First-principles data

Q: What does GGA-PBEsol give for Ti6NiS2 (P-62m)?
A: The average volume per atom is 14.1 A^3/atom.

Task: estimate the PET-OMat-S (machine-learned potential) result for CoAu₂AgIn₂ (R3m).
Answer: average volume per atom 21.6 A^3/atom